Task: estimate the PET-MAD-S 1.6 (machine-learned potential) result for Ga4NP3 [#160].
Answer: heat of formation -0.37 eV/atom

Task: estimate the vdW-DF-cx result for VAlSr4O8 [#12] (remark: doubtful: it includes the strain energy of another functional's geometry).
Answer: heat of formation -3.19 eV/atom

Task: estimate the PBE result for ordered Ba0.5Sr0.5ZrO3 [#160].
Answer: heat of formation -3.30 eV/atom

Task: estimate the PET-OMat-S (machine-learned potential) result for Nb3Si5C4Ge4 [#6].
Answer: heat of formation 0.17 eV/atom

Q: What does PET-OMAD-S (machine-learned potential) give for ordered Si1.5Ge0.5C [#156]?
A: The heat of formation is 0.16 eV/atom.

Q: What does PBE give for δ-MoN [P63mc]?
A: The heat of formation is -0.43 eV/atom.
As measured, MoN (phase not stated) has a formation enthalpy of -17 kcal/mol.

Q: What does r²SCAN give for PdWSi [#8]?
A: The heat of formation is -0.06 eV/atom.

Task: estimate the SCAN result for AlGa2N3 [#8] (remark: doubtful: it includes the strain energy of another functional's geometry).
Answer: heat of formation -0.91 eV/atom

Task: estimate the PBEsol result for NiZrSi4 [#166].
Answer: heat of formation -0.49 eV/atom

Task: estimate the MACE-MPA-0+D3(BJ) (machine-learned potential) result for AgH4YO4 [#10].
Answer: heat of formation -1.62 eV/atom

Q: What does PET-OMAD-S (machine-learned potential) give for CdHg3S2Se2 [P3m1]?
A: The heat of formation is -0.28 eV/atom.

Task: estimate the PBEsol result for Ta5Pt3Si8 [Pm].
Answer: heat of formation -0.46 eV/atom

Q: What does PBE give for a sheet of InGaSTe2 (remark: doubtful: it includes the strain energy of another functional's geometry)?
A: The heat of formation is -0.20 eV/atom.

Q: What does PBEsol give for Nb2AgNaO6 [#146]?
A: The heat of formation is -2.24 eV/atom.

Task: estimate the revPBE+D3(BJ) result for ordered Ge1.5Si1.5N4 [#146] (remark: doubtful: it includes the strain energy of another functional's geometry).
Answer: heat of formation -0.57 eV/atom

Q: What does PBEsol give for ordered Hf0.5Zr0.5O2 [#5]?
A: The heat of formation is -3.55 eV/atom.